## antiperovskite Ca3NSb, tellurium replacing antimony (TeSb), on 1 of 7 sublattice sites
PBE results
substitution energy: -0.03 eV

## TiNbRu2 in P4/mmm, manganese replacing ruthenium (MnRu), on 1 of 16 sublattice sites
PBEsol results
substitution energy: 0.05 eV

## cubic pyrochlore lead pyrotantalate, fluorine replacing oxygen (FO) (4-fold site), on 1 of 28 sublattice sites
PBE results
substitution energy: -0.77 eV

## Cr23C6-type Ni23B6, palladium replacing nickel (PdNi) (next to 4 Ni), on 1 of 23 sublattice sites
PBE results
substitution energy: -0.18 eV

## Y3In2Al2GaN8 in Cm, zirconium replacing yttrium (ZrY) (site 3 of 3), on 1 of 6 sublattice sites
PET-MAD-S 1.6+D3(BJ) (machine-learned potential) results
substitution energy: -0.65 eV

## ZrTiMoSi6 in P2, yttrium replacing zirconium (YZr), on 1 of 4 sublattice sites
MACE-MPA-0 (machine-learned potential) results
substitution energy: 1.35 eV

## layered perovskite cesium antimony bromide, germanium replacing antimony (GeSb), on 1 of 4 sublattice sites
SevenNet-l3i5 (machine-learned potential) results
substitution energy: 0.40 eV

## CoFe in R-3m, zinc replacing iron (ZnFe), on 1 of 16 sublattice sites
PBE results
substitution energy: -0.23 eV